Simulation summary

At the PBEsol level, ordered MgTe₀.₂₅Se₀.₇₅(11-20) (R3m) (slab thickness = 8.7 Å) (remark: doubtful: it includes the strain energy of another functional's geometry) shows a surface energy of 0.48 J/m².
According to PBEsol, ordered AlAs₀.₂Sb₀.₂P₀.₆ (Pm) has a hole mass (harmonic mean over directions) of 0.334 m_e and an energy of mixing from Al5AsSb4 and Al5AsP4 in the R3m structure of 30.36 meV/atom.
According to r2SCAN, sodium antimonite (C2/c) has a formation energy of -1.68 eV per atom.
At the EAM (force field) level, TiCoPtAl (Pmmm) (remark: doubtful: it relaxed to a cell whose proportions differ from the given one's by over 8%) shows a bulk modulus of 172 GPa.
According to PBE, CdZn₂S₃ (I-4m2) has a lattice constant a of 3.944 Å and a lattice constant c of 16.98 Å.
According to PBE+D3(BJ), NbWMoS6 (Cm) has a density of states within about 0.2 eV of the Fermi level of 0.336 states/eV per atom.
According to PBEsol, KMnFeAs₂ (Cmme) has a volume of 19.1 Å³ per atom.
At the PBEsol level, a (110) film of ScInN2 (about 9 Å thick ({100} on the underlying cubic axes)) shows an ionization potential of 3.88 eV.
According to r2SCAN, CoNiGeSi(001) (P2₁/m) (slab thickness = 11.7 Å) (remark: doubtful: it includes the strain energy of another functional's geometry) has a surface energy of 1.83 J/m².
According to LDA, AgCu₂Sn(010) (P2₁/m) (slab thickness = 4.3 Å) has a surface energy of 1.08 J/m².
At the PBE level, Sc2AlN3 (Cmc21) (remark: doubtful: it includes the strain energy of another functional's geometry) shows a formation energy of -1.59 eV per atom.
According to r2SCAN, the B_Ge defect (6-fold site) in ordered Ge₁.₅Si₁.₅N₄ (Imm2) (1 of 6 replaced) has a lattice constant a of 5.607 Å, a lattice constant b of 5.614 Å, a lattice constant c of 7.980 Å, a mean distance from the doped site to its 6 nearest neighbours of 2.004 Å and a change in volume per atom of -1.150 %.
At the PBEsol level, the Al_Sn defect in kesterite-type CZTS (1 of 4 replaced) (remark: doubtful: it includes the strain energy of another functional's geometry) shows a substitution energy of -1.47 eV.
According to LDA, an isolated sheet of 3R-molybdenum diselenide (2-layer slab) (remark: doubtful) has an electron affinity of 4.25 eV.
According to PBEsol, an isolated sheet of ordered TaSe₁.₂₅S₀.₇₅ has a mean distance to the nearest neighbour of 2.505 Å, a height between the outermost atoms of 3.473 Å, a lattice constant a of 6.763 Å, a lattice constant b of 11.69 Å and a mean distance from Ta to its 6 nearest neighbours of 2.541 Å.
According to optB88-vdW, an isolated sheet of TaSeTe (R3m) (4-layer slab) (remark: doubtful) has a work function of 5.39 eV.
According to PBEsol, InAlO₃ (Cm) has a lattice constant a of 12.06 Å, a lattice constant b of 3.141 Å, a lattice constant c of 5.920 Å and a β of the conventional cell of 96.31 °.
According to PET-OMAD-S (machine-learned potential), Nb₂CN (R-3m) has a formation energy of -0.97 eV per atom.
When HfO2 (phase not stated) is measured, the electron affinity is 2.5 eV. At the LDA level, hafnium oxide(100) (P4₂/nmc) (slab thickness = 3.6 Å) shows an electron affinity of 2.55 eV.
According to r2SCAN, ordered Mg₀.₂Cd₀.₄Zn₀.₄Te(11-20) (R3m) (slab thickness = 6.7 Å) has a mean distance to the nearest neighbour of 2.678 Å, a distance between the film's outermost nuclei of 5.065 Å and a shortest distance between two atoms of 2.581 Å.
According to r2SCAN, the (100) surface of YNi2B2C (I4/mmm) (5.3 Å film) (remark: doubtful: it includes the strain energy of another functional's geometry) has a surface energy of 2.38 J/m².
As measured, BN (cubic, F-43m) has an electron affinity of -0.3 eV. According to HSE06@PBE, wurtzite boron nitride(11-20) (slab thickness = 7.6 Å) has an electron affinity of 2.07 eV.
According to PBE+D3(BJ), In2GaSe3 (Cm) has a theoretical smallest direct gap of 0.403 eV.
At the PBEsol level, NiCu₃(11-20) (R-3m) (slab thickness = 3.7 Å) shows a mean distance to the nearest neighbour of 2.398 Å, a distance between the film's outermost nuclei of 2.425 Å and a shortest distance between two atoms of 2.235 Å.
According to MACE-MPA-0 (machine-learned potential), In2GeSiO7 (Cm) has a formation energy of -2.10 eV per atom.
At the PBE+D3(BJ) level, an isolated sheet of vanadium(III) oxychloride (Pmmn) (1L nanosheet) shows a cleavage energy of 0.26 J/m².
According to PW91, the Ce_Si defect (site 1 of 4) in GeSi₂N₄ (Pm) (1 of 8 replaced) has a theoretical widest gap near the Fermi level of 1.592 eV and a theoretical gap between filled and empty levels of 1.592 eV.
At the LDA level, sodium telluride(111) (Fm-3m) (slab thickness = 8.2 Å) shows an electron affinity of 2.18 eV.
At the LDA level, the In_Cd defect in Mg₂SnCdSe₄ (P4/mmm) (1 of 4 replaced) shows a density of states within about 0.4 eV of the Fermi level of 0.105 states/eV per atom.
According to PBE, the O_N defect (next to 5 Sc and 1 Y) in YSc₂N₃ (Cmcm) (1 of 12 replaced) has a lattice constant a of 4.673 Å, a lattice constant b of 13.86 Å, a lattice constant c of 4.666 Å, a mean distance from the doped site to its 6 nearest neighbours of 2.359 Å and a change in volume per atom of -0.462 %.
At the PBE0@PBE level, ordered LiTa₀.₅Nb₀.₅O₃(11-20) (R-3) (slab thickness = 10.3 Å) shows a theoretical band gap of 5.75 eV.
At the PET-OMat-S (machine-learned potential) level, RuNiSi2 (Pmn21) (remark: without LO-TO splitting) shows a highest zone-center phonon frequency of 470 cm⁻¹.